[GGA-PBEsol] NiCoB2 (#31): volumetric mass density = 7.473 g cm⁻³, mean NN distance = 1.945 Å, unit-cell parameter a = 2.975 Å, lattice parameter b = 5.355 Å, unit-cell parameter c = 3.885 Å, average of the 7 shortest interatomic distances from the Ni site = 2.141 Å
[GGA-PBEsol] Cd3Zn2S3Se2 (R3m): unit-cell parameter a = 4.065 Å, unit-cell parameter c = 49.92 Å, volumetric mass density = 5.035 g cm⁻³, mean NN distance = 2.425 Å